{"compound": "MgGa2Te2Se2", "space_group": "C2, No. 5", "method": "hybrid DFT (HSE06)", "remark": "doubtful: it includes the strain energy of another functional's geometry", "formation energy referenced to the I-4 phases of MgGa2Te4 and MgGa2Se4 [meV atom⁻¹]": 11.90}